First-principles data

MS1 gives rhombohedral HgPbO3 (11-20) (space group R-3) (11.6 Å thick film) (remark: doubtful: it includes the strain energy of another functional's geometry) a γ_surf of 0.6 J m⁻².

PET-OMat-S (machine-learned potential) gives the (110) surface of SrAuBi (space group F-43m) (12.5 Å film) a γ_surf of 0.5 J m⁻².

DFT (PBEsol) gives monoclinic Sn5Te6 (1 1 0) (space group C2/m) (12.4 Å thick film) a γ_surf of 0.3 J m⁻².

EAM (force field) gives orthorhombic Ta4Pd (0 1 0) (space group Fmmm) (6.7 Å thick film) a γ_surf of 1.8 J m⁻².

TM gives monoclinic RbAg3Te2 (1 1 0) (space group C2/m) (4.3 Å thick film) (remark: doubtful: it includes the strain energy of another functional's geometry) a γ_surf of 0.5 J m⁻².

DFT (PBEsol) predicts that orthorhombic ordered Hg0.2Zn0.8Te (0 1 0) (space group Imm2) (10.9 Å thick film) has a γ_surf of 0.3 J m⁻².

DFT-LDA predicts that tetragonal Au8Sn (1 1 0) (space group I4/mmm) (12.5 Å thick film) (remark: doubtful: it includes the strain energy of another functional's geometry) has a γ_surf of 1.7 J m⁻².

PBEsol+D3 gives the (010) surface of Al2PN (space group Cm) (15.6 Å film) (remark: doubtful: it includes the strain energy of another functional's geometry) a γ_surf of 1.4 J m⁻².